Simulation summary

Task: estimate the r2SCAN result for intermetallic CoFe<sub>2</sub>Ni [Pmm2, orthorhombic] (using the CoPd<sub>2</sub>Ni cell parameters).
Answer: density of electronic states g(E) within roughly 0.2 eV on either side of the Fermi level 0.938 states/eV per atom, electron spin polarization in an energy window around E<sub>F</sub> -70.44 % and highest spin magnetic moment among all atomic sites 3.091 μ_B

Task: estimate the LDA result for AsNi<sub>2</sub>PSe<sub>6</sub> [Cm, monoclinic] ((001) biaxial strain, ε<sub>∥</sub> = -3.6%, ε<sub>⊥</sub> = 0).
Answer: density of electronic states g(E) within roughly 0.2 eV on either side of the Fermi level 0.614 states/eV per atom, strain energy per atom 29.68 meV per atom and half-trace of the in-plane stress tensor (compression negative) -7.294 GPa

Q: What does LDA give for Ti2Nb3N5 [P-6m2] (+1.6% biaxial strain in the (0001) plane)?
A: The density of electronic states g(E) within roughly 0.2 eV on either side of the Fermi level is 0.502 states/eV per atom, the strain energy per atom is 11.25 meV per atom and the half-trace of the in-plane stress tensor (compression negative) is 11.22 GPa.

Task: estimate the PBE result for ScIrSi3 [I4mm] (+4.5% uniaxial strain along [110]).
Answer: density of electronic states g(E) within roughly 0.2 eV on either side of the Fermi level 0.324 states/eV per atom, strain energy per atom 9.165 meV per atom and uniaxial tensile stress (negative in compression) 4.039 GPa

Task: estimate the r2SCAN result for NaLiPd6 [C2/m] (+2% biaxial strain in the (001) plane, other dimensions held).
Answer: density of electronic states g(E) within roughly 0.2 eV on either side of the Fermi level 1.105 states/eV per atom, strain energy per atom 9.141 meV per atom and half-trace of the in-plane stress tensor (compression negative) 4.793 GPa

Task: estimate the r2SCAN result for alpha-titanium ([11-20] axis strained uniaxially by +3%).
Answer: density of electronic states g(E) within roughly 0.2 eV on either side of the Fermi level 0.933 states/eV per atom and average Fermi velocity 3.139 10⁵ m/s

Q: What does PW91 give for CN<sub>2</sub>Nb<sub>3</sub>Ru [I4mm, tetragonal] (under 6 GPa)?
A: The density of electronic states g(E) within roughly 0.2 eV on either side of the Fermi level is 0.556 states/eV per atom.

Q: What does AM05 give for TaNi3Cu3Ga [Pmmm]?
A: The density of electronic states g(E) within roughly 0.2 eV on either side of the Fermi level is 0.930 states/eV per atom.

Q: What does PBE give for GdCuZn [Imm2]?
A: The density of electronic states g(E) within roughly 0.2 eV on either side of the Fermi level is 0.857 states/eV per atom, the electron spin polarization in an energy window around E<sub>F</sub> is 2.95 % and the highest spin magnetic moment among all atomic sites is 6.839 μ_B.

Q: What does PBE give for ordered Ta<sub>0.2</sub>Nb<sub>0.8</sub>N [P-6m2, hexagonal] (biaxially strained by +2.4% in the (11-20) plane)?
A: The density of electronic states g(E) within roughly 0.2 eV on either side of the Fermi level is 0.080 states/eV per atom.

Task: estimate the r2SCAN result for IrSi2 [Fm-3m] (+2.4% uniaxial strain along [001], other dimensions held).
Answer: density of electronic states g(E) within roughly 0.2 eV on either side of the Fermi level 0.328 states/eV per atom, average Fermi velocity 8.468 10⁵ m/s, strain energy per atom 5.498 meV per atom and uniaxial tensile stress (negative in compression) 4.810 GPa

Q: What does LDA give for hafnium tantalum niobium carbide (HfTa<sub>2</sub>Nb<sub>2</sub>C<sub>5</sub>) [Imm2, orthorhombic] (biaxially strained by +1% in the (001) plane)?
A: The density of electronic states g(E) within roughly 0.2 eV on either side of the Fermi level is 0.305 states/eV per atom.

Task: estimate the PBE+D3(BJ) result for palladium nickel telluride (PdNiTe<sub>4</sub>) [P2/m, monoclinic] ((001) biaxial strain, ε<sub>∥</sub> = +3%, ε<sub>⊥</sub> = 0).
Answer: density of electronic states g(E) within roughly 0.2 eV on either side of the Fermi level 0.497 states/eV per atom, strain energy per atom 17.86 meV per atom and half-trace of the in-plane stress tensor (compression negative) 3.825 GPa

Q: What does PBE give for rutile niobium dioxide?
A: The density of electronic states g(E) within roughly 0.2 eV on either side of the Fermi level is 0.518 states/eV per atom.

Q: What does LDA give for a two-dimensional crystal of S<sub>2</sub>Se<sub>2</sub>SnW?
A: The density of electronic states g(E) within roughly 0.2 eV on either side of the Fermi level is 0.324 states/eV per atom.

Q: What does PBE give for intermetallic YAu<sub>2</sub> [I4/mmm, tetragonal] (using the ScAu<sub>2</sub> cell parameters)?
A: The density of electronic states g(E) within roughly 0.2 eV on either side of the Fermi level is 0.341 states/eV per atom and the average Fermi velocity is 6.662 10⁵ m/s.

Q: What does vdW-DF give for ordered FeS<sub>0.75</sub>Te<sub>0.25</sub> [P4mm, tetragonal] (biaxially strained by +3% in the (001) plane) (remark: doubtful)?
A: The density of electronic states g(E) within roughly 0.2 eV on either side of the Fermi level is 0.609 states/eV per atom.

Task: estimate the LDA result for AsGaInSb [R3m, rhombohedral] (using the InGaPSb cell parameters).
Answer: density of electronic states g(E) within roughly 0.2 eV on either side of the Fermi level 0.113 states/eV per atom

Q: What does r2SCAN give for indium tin nitride (InSn<sub>2</sub>N) [P6<sub>3</sub>/mmc, hexagonal] (remark: doubtful)?
A: The density of electronic states g(E) within roughly 0.2 eV on either side of the Fermi level is 0.346 states/eV per atom.

Q: What does WC give for ordered Ge<sub>1.5</sub>Si<sub>0.5</sub>C [P3m1, trigonal]?
A: The density of electronic states g(E) within roughly 0.2 eV on either side of the Fermi level is 0.205 states/eV per atom.

Task: estimate the r2SCAN result for ScHf2V [Pmm2].
Answer: density of electronic states g(E) within roughly 0.2 eV on either side of the Fermi level 0.826 states/eV per atom, average Fermi velocity 2.800 10⁵ m/s, electron spin polarization in an energy window around E<sub>F</sub> -14.43 % and highest spin magnetic moment among all atomic sites 2.288 μ_B

Q: What does r²SCAN+rVV10 give for ruthenium oxide (RuO<sub>2</sub>) [P4<sub>2</sub>/mnm, tetragonal] (biaxially strained by +2.4% in the (001) plane)?
A: The density of electronic states g(E) within roughly 0.2 eV on either side of the Fermi level is 0.579 states/eV per atom.

Q: What does r2SCAN give for intermetallic Co<sub>3</sub>Pd<sub>4</sub>Ni<sub>3</sub> [Cm, monoclinic] ([100] axis strained uniaxially by -2.4%)?
A: The density of electronic states g(E) within roughly 0.2 eV on either side of the Fermi level is 1.018 states/eV per atom, the electron spin polarization in an energy window around E<sub>F</sub> is -72.85 % and the highest spin magnetic moment among all atomic sites is 2.172 μ_B.

Task: estimate the revTPSS result for AsPdPtSb [P3m1, trigonal].
Answer: density of electronic states g(E) within roughly 0.2 eV on either side of the Fermi level 0.553 states/eV per atom and average Fermi velocity 6.113 10⁵ m/s